Simulation summary

TiW2HfSi4 (Pmm2), +1.2% biaxial strain in the (001) plane / LDA / density of electronic states g(E) within roughly 0.2 eV on either side of the Fermi level 0.393 states/eV per atom / strain energy E_s 4.711 meV atom⁻¹ / average in-plane stress (σ_xx + σ_yy)/2 (tensile > 0) 4.194 GPa
Sc2Y2Al3N7 (scandium yttrium aluminum nitride) (Cm, no. 8) / PW91 / harmonic average of the effective mass of holes over crystal directions 0.469 m_0
Ga2SeS (P6_3mc, no. 186), -2% uniaxial strain along [1-100] / PBEsol+D3 / V/N 22.1 Å³ per atom
RuCo2PtSi8 (ruthenium cobalt platinum silicide) (P2/m, no. 10) / LDA / density of electronic states g(E) within roughly 0.4 eV on either side of the Fermi level 0.349 states/eV per atom